First-principles data

PBEsol ΔSCF on r²SCAN+rVV10 geometries gives a C atom (in C3H6O2; bonded to 3 H and C) of reacted EtCOOH (turned into C4H9O2 (with CH3 from the slab, on Si)) on low-cristobalite SiO<sub>2</sub> (101) facet carrying trimethylsilyloxy groups at 2.4/nm² and OH at 2.4/nm² (0.61 nm⁻² coverage) (remark: its lab check passed, but had no case like this; one of several forms of this termination; other products may be lower) an E<sub>B</sub>(C 1s) (adsorbate-free surface E<sub>vac</sub> = 0, calibrated to one experimental line) of 289.11 eV.